DFT (r2SCAN) predicts that Mo in an interstitial position in cubic ordered Ga0.25Al0.75P in P-43m (ordered phase of the alloy) (remark: the spin is unsure; a lower state may be missing) has a Mo local moment for q = +1 (PAW sphere) of 0.70 μB.

rev-vdW-DF2 predicts that the band of the rock of CH3 bonded to Si (the highest in wavenumber of 3 such; 3 modes per cell) at the reacting site after the step O-H* + SiMe3(NMe2) → O-SiMe3* + HNMe2 on SiO2(101) (α-cristobalite) terminated by 2.4 OH and 2.4 trimethylsilyloxy groups per nm² (A_cell = 1.6 nm²) (remark: not checked against measurements; one of several forms of this termination; the product may have lower forms) has an IR intensity per cell from the dynamic dipole normal to the surface of 32 km/mol.

DFT (r2SCAN) gives O vacancy with added N near the amorphous HfO2/amorphous InGaZn4O7 interface (at a depth of 1.8 Å in amorphous InGaZn4O7 from interface 1) (remark: one site in one model; shallow levels aren't counted; the defect moves or rebonds away from this site; includes a wider rearrangement of the stack; a more oxidized form may be more stable) a preferred charge state for a Fermi level at the valence band top of amorphous InGaZn4O7 of 5 e.

LAK on r²SCAN geometries gives a Ga atom (bonded to 4 O; 3.15 Å from the defect) at an O vacancy (charge +2; the missing O was bonded to 2 In and 1 Zn; nearest metals Zn at 2.2 Å, In at 2.6 Å, In at 2.6 Å, Zn at 2.9 Å and In at 3.1 Å) in a-InGaZnO (In:Ga:Zn = 3:1:2) (remark: such values missed their lab check; a learned potential made the glass) a NQCC C_Q for Ga-71 of -10.1 MHz.

HSE06-D3(BJ)//r²SCAN+rVV10 predicts that the reaction N-H* + N-Ta(NH2)4* → (N)2Ta(NH2)3* + NH3 (condensation; following N-H* + TaCl5 → N-TaCl4* + HCl and then N-TaCl4* + NH3 → N-TaCl3(NH2)* + HCl and then N-TaCl3(NH2)* + NH3 → N-TaCl2(NH2)2* + HCl and then N-TaCl2(NH2)2* + NH3 → N-TaCl(NH2)3* + HCl and then N-TaCl(NH2)3* + NH3 → N-Ta(NH2)4* + HCl; the grafted Ta is bonded to one NH of the surface) on β-Si3N4(0001) with 6.0 NH2 and 6.0 NH per nm² (1.50 nm² cell) (remark: not checked against measurements; may be largely strain) has an activation energy E_a of 1.18 eV and an E_a,rev (from adsorbed products) of 0.58 eV.

r²SCAN+rVV10 gives a single hafnium adatom at the B-type step edge, with its triangular microfacet, on iridium (111) (remark: the program warned about an electronic state) a nearest-neighbour distance to Ir at the foot of the step of 2.56 angstrom, a QTAIM charge at the foot of the step of 1.65 e and a magnitude of the Hirshfeld spin moment at the step's foot of 0.00 μB.

rev-vdW-DF2 gives a single platinum adatom on the silicon (100)-(2×1) surface with one hydrogen atom bonded to every dimer atom (remark: the same calculation in r2SCAN+rVV10 missed its lab check on barriers; the adatom is metastable, as it's lower once it enters or rearranges the surface; it may sink or react before it hops) a surface migration energy by the hopping mechanism, easiest direction of 0.487 eV and a hopping diffusion barrier along the second easiest direction of 0.848 eV.

r²SCAN+rVV10 on rescaled r²SCAN geometries gives interstitial B in TiAlN2 in I41/amd (most stable site, B next to 3 N and 1 Al, B taken from B2H6 with release of H2) (remark: not checked against measurements) a dissolution energy neglecting zero-point vibrations of 5.90 eV and a heat of solution with the ZPE correction calculated in r2SCAN of 5.61 eV.

HSE06 on r²SCAN geometries predicts that a Ga atom (bonded to 4 O; 3.05 Å from the defect) at an O vacancy with one H 4.3 Å away (charge +1; as H on metal; the missing O was bonded to 3 Ga and 1 Zn; the metals nearest to the vacant site are Ga at 2.1 Å, Zn at 2.2 Å, Ga at 2.4 Å, Ga at 2.5 Å and Ga at 3.1 Å) in a-InGaZnO4 at a low density of 5.53 g/cm³ (remark: such values missed their lab check; a learned potential made the glass; the structure isn't a minimum in HSE06) has a NQCC C_Q for Ga-71 of 15.0 MHz.

hybrid DFT (HSE06) predicts that Se at the O position in rhombohedral YOF in R-3m (remark: the host's gap may be too narrow) has an E(4+/2+) - E_VBM of 1.69 eV, an E_CBM - E(4+/2+) of 4.95 eV, an E(2+/0) - E_VBM of 2.13 eV and an E_CBM - E(2+/0) of 4.51 eV.

DD-PBE0 on HSE06 geometries predicts that the complex formed by Ti at the Zr position and an O vacancy in monoclinic ZrO2 (charge +1, spin 1/2, on the O site with 3 Zr at a mean 2.09 Å, about C1 symmetry, nucleus: Zr with 6 O at 2.00 to 2.25 Å, 3.59 Å from the atom with the most spin) (remark: hardly checked against measurements for such a metal; the isotropic part lacks core polarization) has a ⁹¹Zr dipolar hyperfine term T (A∥ = a_iso + 2T) of -1.03 MHz.

HISS gives an O vacancy near the interface of HfO2 on SiO2 on Si(001) (0.1 Å into the amorphous SiO2 from interface 3, the second interface of SiO2 with HfO2, at a site bonded to 3 Hf, Fermi level at the VBM of Si, against O2 molecules) (remark: one site in one model; not checked against measurements) an E^f (q = +1) of 5.82 eV and an E^f (q = 0) of 6.35 eV.

ωB97M-V/SMD//B3LYP-D4 gives the first transition state in the aqueous cleavage of the Ga-O bond of Ga(OH)2(H2O)-OZn(OH)(H2O)2 (a cluster model of an oxide of In, Ga, Zn or Sn, such as IGZO or ITO) by HF (3 further explicit waters, etchant at 1 mol/L, a path on which the metal first binds the new group; at this point: Ga-F forms) a Ga-F Wiberg bond order (forming bond) of 0.14.

hybrid DFT (HSE06) gives a regular Ge-Ge bond with an additional O atom near the interface of GeO2 on Ge(001) after nitridation of the GeO2 (at a depth of 1.1 Å in the Ge from interface 2) (remark: one site in one model; its rebonding leaves an atom further out short of a bond; not checked against measurements) a binding energy E_b referenced to an isolated O atom, positive for a bound state, with the defect charge unchanged at +2 of 5.03 eV and a binding energy E_b referenced to an isolated O atom, positive for a bound state, with the defect charge unchanged at +1 of 4.81 eV.

hybrid DFT (HSE06) gives Cr in an interstitial position in wurtzite BeO (remark: a lower state may be missing; less sure for a partly filled d or f shell; the host's gap may be too narrow; this method missed its lab check) an E(3+/2+) - E_VBM of 3.77 eV, an E_CBM - E(3+/2+) of 5.80 eV, an E(2+/1+) - E_VBM of 5.15 eV, an E_CBM - E(2+/1+) of 4.42 eV, an E(3-/4-) - E_VBM of 9.23 eV and an E_CBM - E(3-/4-) of 0.34 eV.

transition-state theory with Eckart tunneling on PBE0-D3(BJ)//ωB97X-D3(BJ) gives the gas-phase ligand exchange Cu(dmap)2 + Zn(C2H5)2 → Cu(C2H5)(dmap) + Zn(C2H5)(dmap) (dmap: 1-dimethylamino-2-propoxide) (remark: not checked against measurements; overstated, as the saddle lies below the reactants) a log10 k at 100 °C (high-pressure limit, k in cm³ molecule⁻¹ s⁻¹) of -15.0, a log10 k at 200 °C (high-pressure limit, k in cm³ molecule⁻¹ s⁻¹) of -15.0, a log10 k at 300 °C (high-pressure limit, k in cm³ molecule⁻¹ s⁻¹) of -15.2 and a log10 k at 400 °C (high-pressure limit, k in cm³ molecule⁻¹ s⁻¹) of -15.4.

PBEsol ΔSCF on r²SCAN+rVV10 geometries predicts that a C atom (in C12H10Co2O6; bonded to 3 H and C; one of 3 alike) of reacted dicobalt hexacarbonyl tert-butylacetylene (rearranged) on bare (111)-oriented aluminum surface (surface coverage 0.91 nm⁻²) (remark: its lab check passed, but had no case like this; other products may be lower; the hole is probably overscreened in this small cell; a charge-transfer final state, so the main line may lie higher) has a C 1s BE (vs. E_F, one-point calibration to experiment) of 285.14 eV.

DFT (PBEsol) gives the Br adatom on the (111) surface of cubic Cu in Fm-3m (surface: unreconstructed (557), step type: A, terrace width: 12.4 Å, step length per Br: 7.6 Å, site: hcp hollow at step, coordination: 2 Cu (edge) + 1 Cu (terrace)) (remark: converged only to about 0.04 eV) a WF shift vs. the pristine surface of 0.12 eV.

r²SCAN+rVV10 predicts that a surface O atom (bonded to 2 H and Al; donating an H bond to Cl; level with the adsorbate-free surface's top heavy atom; one of 2 alike) beside reacted HCl (split into Cl (with no bond to the surface) and H (on O)) on hydroxylated α-Al2O3(0001) substrate with 5.1 × 10¹⁴ terminal and 5.1 × 10¹⁴ bridging OH groups per cm² (surface coverage 0.73 nm⁻²) (remark: other products may be lower) has a smallest bond length d(O–H) of 0.97 angstrom, a max. O-H bond distance of 1.02 angstrom, an internuclear distance of the oxygen-aluminum bond of 1.85 angstrom and a H-bond distance between its own H and the accepting Cl atom of 1.89 angstrom.

ωB97X-D3(BJ) predicts that the reactant complex of the gas-phase protolysis WBr5 + (CH3)2NNH2 → W(CH3N(CH3)NH)Br4 + HBr (doublet) has an entropy minus the summed entropies of the isolated reactants, all at 1 bar and 298 K of -200.7 J/(mol K), an overall charge on the first reactant's atoms by Hirshfeld (stockholder) partitioning of -0.52 e and a fragment spin population of reactant 1 of 0.97.

DFT (PBEsol) predicts that Ta diffusion along the Σ3 (111)[1-10] symmetric tilt grain boundary in bcc Mo (remark: the same calculation in r2SCAN missed its lab check) has an activation energy for migration of the Ta–vacancy pair on Mo sites along [1-10] of 1.33 eV, an activation energy for migration of the Ta–vacancy pair on Mo sites along [11-2] of 1.33 eV, a barrier to tantalum migration by an interstitial or interstitialcy mechanism along [1-10] of 2.16 eV and a barrier to tantalum migration by an interstitial or interstitialcy mechanism along [11-2] of 2.16 eV.

PBEsol on HSE06 geometries gives an O vacancy (charge +2; 0.1 Å into the amorphous Al2O3 from the interface; nearest its centre are O at 0.3 Å, Al at 1.8 Å and Zr at 2.2 Å) in a stack of amorphous ZrO2 on amorphous Al2O3 (remark: atoms' shifts narrowly missed their lab check; one small model of the interface; includes a wider rearrangement of the stack; atoms move off their sites; the defect has rebonded away from its first site) an initial-state O 1s BE with the defect minus that without it, for one atom 0.3 Å from the defect center of 1.02 eV, an initial-state Al 2p BE with the defect minus that without it, for one atom 1.8 Å from the defect center of 0.61 eV, a defect-induced initial-state Zr 3d binding-energy shift averaged over 2 atoms 2.2 Å from the defect center of 0.44 eV, an initial-state O 1s BE with the defect minus that without it, for one atom 2.6 Å from the defect center of 0.54 eV, an initial-state O 1s BE with the defect minus that without it, for one atom 2.8 Å from the defect center of 0.66 eV and a defect-induced O 1s core-level binding energy shift (initial-state approximation, single atom at 2.9 Å from the defect centre, 3rd highest in value of 3 groups there) of 0.28 eV.

DFT (r2SCAN) gives the complex formed by Mg at the Si position and H in an interstitial position in 4H-SiC (charge-state-specific ground-state geometry) (remark: not checked against measurements) an acceptor ionization energy (0/1-) of 0.49 eV, a dε(0/-1)/dP, referenced to the VBM of 2 meV/GPa and a pressure coefficient of E_C − ε(0/-1) of 1 meV/GPa.

RPBE on r²SCAN geometries predicts that Ag_Nb at the (112) CTB in cubic Nb in Im-3m (after a lateral shift from the ideal structure) (remark: not checked against measurements; the reference site may not be converged) has a segregation energy at the site closest to the fault plane (negative = bound) of -0.061 eV.

rev-vdW-DF2 predicts that Co(Me-amd)(a) → Co(a) + Me-amd(a) on Co(0001) (Me-amd: N,N'-dimethylacetamidinate) (remark: this method puts whole depositions too far uphill) has a Δ_rE for separately adsorbed species of 0.01 eV.

PBEsol on HSE06 geometries gives the complex formed by In at the Zn position and N at the O position in ZnO (charge +1, spin 1/2, about C1 symmetry, nucleus: In with 3 O at 2.05 to 2.07 Å and 1 N at 2.07 Å, part of the defect, 2.07 Å from the atom with the most spin) a quadrupolar coupling constant C_Q of ¹¹⁵In of -165 MHz and a site spin magnetisation (Voronoi-cell integration) of -0.002 electrons.

hybrid DFT (HSE06) predicts that Zn in an interstitial position in tetragonal ordered AlSb0.5As0.5 in P-4m2 (ordered phase of the alloy) (remark: a lower state may be missing; this method missed its lab check on levels) has a ZPL energy for hole capture by the 0 charge state of 0.88 eV, a relaxation energy for hole capture in charge state 0 of 0.08 eV, a free-to-bound emission peak (radiative hole capture, initial q = 0) of 0.80 eV and a PL FWHM (300 K, hole capture, initial charge 0) of 0.15 eV.

r²SCAN+rVV10 gives SiF4 on the hydroxylated (001) facet of monoclinic-phase HfO2 bearing 7.6 bridging OH nm⁻² (coverage 0.95 × 10¹⁴ cm⁻², molecular state) a net Bader charge of the adsorbate of -0.04 e and an adsorption-induced vacuum level shift of 0.78 eV.

PBEsol (partly with r²SCAN force constants) + T-matrix and Boltzmann transport gives Co on Ga's site in zinc-blende GaSb in F-43m (charge -1, 3 unpaired electrons, no free-carrier scattering, 1e20 defects/cm³) (remark: the same calculation in r2SCAN missed its lab check on dopants that give free carriers; the defect's scattering is probably a little low; leaves out scattering by the defect's spin or reorientation; the host's gap nearly or wholly closes in this functional) a drop in κ_lat at T = 300 K of 20 % and an increase in thermal resistivity at 300 K of 8.6 m K/kW.

PBEsol on r²SCAN geometries gives the S primary knock-on atom (PKA) in WS2 (2H stacking, PKA with 3 bonded W, 150-atom cell, 0 K, lattice from r2SCAN+rVV10, launched along [0.8 -1 0.2 -0.14] (60° from a bonded neighbour), path 1.4 Å from the S atom 2.8 Å in front, one trajectory with 14.3 eV recoil energy) (remark: not checked against measurements) a trajectory maximum of E_pot − E_pot(perfect crystal) of 10.79 eV.

DFT (r2SCAN) predicts that an O atom (bonded to 2 Ga and 2 Zn; 3.23 Å from the defect) at an O vacancy holding one H (charge +1; as H on metal; the missing O was bonded to 4 Zn; nearest metals Zn at 1.8 Å, Zn at 2.1 Å, Zn at 2.7 Å, Zn at 2.8 Å and Ga at 3.5 Å) in a-InGaZnO (In:Ga:Zn = 1:3:6) (remark: not checked against measurements; a learned potential made the glass; without the cell's charged background, about 0.2 eV higher per unit of positive charge; with the core hole its sign may differ) has a ΔE_B(O 1s, initial state) with respect to the pristine-film O average of 0.62 eV and an initial-state O 1s core-level binding energy shift relative to the same atom in the defect-free structure of 0.27 eV.

r²SCAN-D4/SMD//B3LYP-D4 gives the aqueous cleavage of the Si-Ge bond of SiH(GeH3)2-GeH3 (a cluster model of SiGe) by water (helped by H3PO4) (3 further explicit waters, etchant at 1 mol/L, direct path with no adduct) (remark: this method missed its lab check) a relative Gibbs energy of the pre-reactive complex (25 °C, separated reactants as zero) of 31.7 kJ/mol, a Gibbs energy of the first transition state relative to the separated reactants (Si-O forms, Si-Ge breaks and 2 H transfers, 25 °C) of 130.8 kJ/mol, an intermediate free energy referenced to the free reactants (bond broken, entering group bonded to the centre, 25 °C) of 114.7 kJ/mol, a relative Gibbs energy of TS2 (3 H transfers, 25 °C, separated reactants = 0) of 105.6 kJ/mol and a Gibbs energy ΔG of the post-reactive complex relative to the reactants at infinite separation (25 °C) of -0.6 kJ/mol.